dried a-SiO2 slab with a free OH coverage of 1.4 nm⁻² and strained Si exposed at the surface, F atom (in C2F3O2; bonded to C; one of 3 alike) of reacted CF3COOH (split into C2F3O2 (on Si) and H (on O)), adsorbed at a surface density of 0.69 × 10¹⁴ per cm²; PBEsol ΔSCF on r2SCAN+rVV10 geometries (remark: not checked against measurements; one small patch, and a learned potential made the glass; the surface is metastable, as it has a lower form; other products may be lower); F 1s binding energy minus that of F bonded to C in gaseous CF3COOH: -0.43 eV
clean (110) surface of molybdenum, F atom (in F3Si; bonded to Si, and to Mo of the surface; one of 2 alike) of reacted SiF4 (split into F3Si (on Mo) and F (on Mo)), adsorbed at a surface density of 0.89 × 10¹⁴ per cm²; r2SCAN ΔSCF on r2SCAN+rVV10 geometries (remark: not checked against measurements; other products may be lower); F 1s binding energy shift relative to F bonded to Si in gas-phase SiF4 (work function of the adsorbate-free surface added): -4.12 eV; F 1s initial-state shift vs. Si-bound F in SiF4(g), adsorbate-free surface work function added: -0.45 eV; F 1s BE shift due to final-state effects, referenced to F bound to Si in SiF4 vapor (WF of the adsorbate-free surface added to the BE): -3.67 eV
hydroxyl-covered monoclinic HfO2(-111) with OH densities of 2.3 nm⁻² (terminal) and 2.3 nm⁻² (bridging), F atom (bonded to Xe, and to Hf of the surface) of intact adsorbed XeF2, adsorbed at a surface density of 0.76 × 10¹⁴ per cm²; PBEsol ΔSCF on r2SCAN+rVV10 geometries (remark: not checked against measurements; at best metastable, as a reacted form is lower; less sure, as electrons probably drifted into a level that the hole pulls down); F 1s binding energy minus that of F bonded to Xe in gaseous XeF2: -0.89 eV
bare (0001) surface of α-Al2O3, F atom (in F4Mo; bonded to Mo, and to Al of the surface) of reacted MoF6 (split into F4Mo (on Al and O) and 2 × F (on Al)), adsorbed at a surface density of 0.73 × 10¹⁴ per cm²; r2SCAN ΔSCF on r2SCAN+rVV10 geometries (remark: not checked against measurements; other products may be lower); F 1s binding energy minus that of F bonded to Mo in gaseous MoF6: -2.06 eV; initial-state part of BE(F 1s) − BE(1s of Mo-bonded F in MoF6 gas): -1.68 eV; screening term in ΔEB(F 1s) relative to Mo-bound F in MoF6(g): -0.38 eV
clean (110) surface of tungsten, F atom (in F3Si; bonded to Si) of reacted SiF4 (split into F3Si (on W) and F (on W)), adsorbed at a surface density of 0.88 × 10¹⁴ per cm²; r2SCAN ΔSCF on r2SCAN+rVV10 geometries (remark: not checked against measurements; other products may be lower); F 1s binding energy shift relative to F bonded to Si in gas-phase SiF4 (work function of the adsorbate-free surface added): -3.81 eV; F 1s initial-state shift vs. Si-bound F in SiF4(g), adsorbate-free surface work function added: -0.96 eV; F 1s BE shift due to final-state effects, referenced to F bound to Si in SiF4 vapor (WF of the adsorbate-free surface added to the BE): -2.85 eV
bare Cu(111), F atom (bonded to C; one of 3 alike) of intact adsorbed CF3, coverage 1.14 per nm²; PBEsol ΔSCF on r2SCAN+rVV10 geometries (remark: not checked against measurements); F 1s binding energy shift relative to F bonded to H in gas-phase HF (work function of the adsorbate-free surface added): -3.50 eV
clean (-111)-oriented monoclinic ZrO2 surface, F atom (in F5W; bonded to W, and to Zr of the surface; F-W 2.06 Å, F-surface Zr 2.19 Å) of reacted WF6 (split into F5W (on O and Zr) and F (on Zr)), adsorbed at a surface density of 0.75 × 10¹⁴ per cm²; r2SCAN ΔSCF on r2SCAN+rVV10 geometries (remark: not checked against measurements; other products may be lower); F 1s binding energy minus that of F bonded to W in gaseous WF6: -3.11 eV; initial-state part of BE(F 1s) − BE(1s of W-bonded F in WF6 gas): -1.65 eV; screening term in ΔEB(F 1s) relative to W-bound F in WF6(g): -1.46 eV
clean (0001) surface of ruthenium, F atom (in F5W; bonded to W, and to Ru of the surface; F-W 1.97 Å, F-surface Ru 2.21 Å; one of 2 alike) of the adsorbed product of the step WF6 → WF5* + F*, adsorbed at a surface density of 0.99 × 10¹⁴ per cm²; r2SCAN ΔSCF on r2SCAN+rVV10 geometries (remark: not checked against measurements; the product may have lower forms); F 1s binding energy shift relative to F bonded to W in gas-phase WF6 (work function of the adsorbate-free surface added): -3.94 eV; F 1s initial-state shift vs. W-bound F in WF6(g), adsorbate-free surface work function added: -1.03 eV; F 1s BE shift due to final-state effects, referenced to F bound to W in WF6 vapor (WF of the adsorbate-free surface added to the BE): -2.91 eV
orthorhombic Si2N2O (#36), complex formed by interstitial H and F at the O position (H_i–F_O), charge -2, atom: F with 1 Si at 1.75 Å, part of the defect; PBEsol ΔSCF on r2SCAN geometries (remark: such values missed their lab check, which had only other elements); F 1s XPS chemical shift vs. F on the O site (q = +1): -6.46 eV
monoclinic InGaZnO4 (#10), complex formed by interstitial F and Mg at the Zn position (F_i–Mg_Zn), Ga and Zn ordered in rows, charge -1, atom: F with 1 Mg at 1.91 Å, 1 Ga at 1.95 Å, 1 Zn at 2.01 Å and 6 O at 2.32 to 2.48 Å, part of the defect; HSE06 ΔSCF on r2SCAN geometries (remark: such values missed their lab check, which had only other elements); F 1s XPS chemical shift vs. F on the O site (q = +1): -2.12 eV
Si(100)-(2×1), with one NH2 and one H on each dimer, and every NH2 on the same side of the row, F atom (bonded to Si of the surface; one of 2 alike) of reacted F2 (split into 2 × F (on Si)), coverage 0.85 per nm²; HSE06 ΔSCF on r2SCAN+rVV10 geometries (remark: not checked against measurements; other products may be lower); chemical shift ΔEb of the fluorine 1s binding energy relative to fluorine bonded to fluorine in F2 vapour: -6.89 eV
pristine RuAl(110), F atom (bonded to Al of the surface; one of 2 alike) of reacted ClF3 (split into Cl (on Al and Ru), F (on Al and Ru) and 2 × F (on Al)), adsorbed at a surface density of 1.00 × 10¹⁴ per cm²; r2SCAN ΔSCF on r2SCAN+rVV10 geometries (remark: not checked against measurements; other products may be lower); chemical shift ΔEb of the F 1s photoelectron line against its mean position for the different Cl-bonded F atoms in ClF3 vapour, on adding the substrate's work function before adsorption: -4.29 eV; initial-state part of the F 1s shift (relative to F bonded to Cl in gaseous ClF3, the mean over its unlike such atoms, after adding the adsorbate-free surface's work function): -1.53 eV; final-state (screening) part of the F 1s shift (relative to F bonded to Cl in gaseous ClF3, the mean over its unlike such atoms, after adding the adsorbate-free surface's work function): -2.76 eV
β-Si3N4(0001) (6.0 NH2/nm², 6.0 NH/nm²), F atom (in F5Mo; bonded to Mo; F-Mo 1.90 Å; one of 4 alike) of the adsorbed product of the step N-H* + MoF6 → N-MoF5* + HF, adsorbed at a surface density of 0.67 × 10¹⁴ per cm²; PBEsol ΔSCF on r2SCAN+rVV10 geometries (remark: not checked against measurements; the product may have lower forms); F 1s binding energy minus that of F bonded to Mo in gaseous MoF6: -5.19 eV
CaF2 (Fm-3m), interstitial H next to interstitial H, charge 0, atom: F with 4 Ca at 2.33 to 2.39 Å, 2.0 Å from the defect; r2SCAN ΔSCF (remark: such values missed their lab check, which had only other elements); ΔEB(F 1s) relative to the perfect crystal: -0.02 eV; initial-state contribution to the F 1s core-level shift relative to the perfect crystal: 0.07 eV; screening contribution to the F 1s binding-energy shift with respect to the pristine crystal: -0.09 eV
bare CoSi2(111), ending in a Si-Co-Si trilayer, F atom (bonded to C; one of 3 alike) of intact adsorbed CF3, coverage 0.91 per nm²; r2SCAN ΔSCF on r2SCAN+rVV10 geometries (remark: not checked against measurements; at best metastable, as a reacted form is lower); F 1s binding energy shift relative to F bonded to H in gas-phase HF (work function of the adsorbate-free surface added): -2.74 eV; F 1s initial-state shift vs. H-bound F in HF(g), adsorbate-free surface work function added: 1.10 eV; F 1s BE shift due to final-state effects, referenced to F bound to H in HF vapor (WF of the adsorbate-free surface added to the BE): -3.84 eV
4H-SiC (#186), complex formed by interstitial F and antisite Si on the C sublattice (F_i–Si_C), 4H polytype, charge -1, on the C site with 4 Si at 1.88 to 1.90 Å, atom: F with 4 Si at 1.86 to 2.23 Å and 5 C at 2.28 to 2.36 Å, part of the defect; PBEsol ΔSCF on r2SCAN geometries (remark: such values missed their lab check, which had only other elements); F 1s XPS chemical shift vs. F on the C site (q = +1): -2.85 eV
clean (111) surface of rhodium, F atom (bonded to C; F-C 1.35 Å; one of 4 alike) of intact adsorbed hexafluorobutadiene, adsorbed at a surface density of 1.01 × 10¹⁴ per cm²; r2SCAN ΔSCF on r2SCAN+rVV10 geometries (remark: not checked against measurements); F 1s binding energy plus the adsorbate-free surface's work function, minus the 1s binding energy of F bonded to C in gaseous C4F6 at 1.31 Å from its heavy neighbor: -4.28 eV; initial-state part of the F 1s shift (relative to F bonded to C in gaseous C4F6, 1.31 Å from its heavy neighbour, after adding the adsorbate-free surface's work function): -1.50 eV; final-state (screening) part of the F 1s shift (relative to F bonded to C in gaseous C4F6, 1.31 Å from its heavy neighbour, after adding the adsorbate-free surface's work function): -2.78 eV
bare C54-phase TiSi2(001), F atom (bonded to Mo, and to Ti of the surface; one of 3 alike) of intact adsorbed MoF6, adsorbed at a surface density of 0.64 × 10¹⁴ per cm²; RPBE ΔSCF on r2SCAN+rVV10 geometries (remark: not checked against measurements; the thin slab distorts; the surface is metastable, as it has a lower form; partly dissociated, with a bond stretched by over 18%; at best metastable, as a reacted form is lower; a bond of the surface opens); F 1s binding energy shift relative to F bonded to Mo in gas-phase MoF6 (work function of the adsorbate-free surface added): -5.07 eV